First-principles data

We ran hybrid DFT (HSE06) on the Nb–F complex (Nb_Hf–F_i) in monoclinic HfO2 (remark: Nb_Hf–F_i can rearrange into a lower defect; F_i can rearrange into a lower defect) and found that its binding energy (positive if they attract) (Nb_Hf(+1) + F_i(-1) → Nb_Hf–F_i(0)) is 0.31 eV, its binding energy (positive if they attract) (Nb_Hf(0) + F_i(-1) → Nb_Hf–F_i(-1)) is 0.12 eV and its binding energy (positive if they attract) (Nb_Hf(-1) + F_i(-1) → Nb_Hf–F_i(-2)) is -0.02 eV.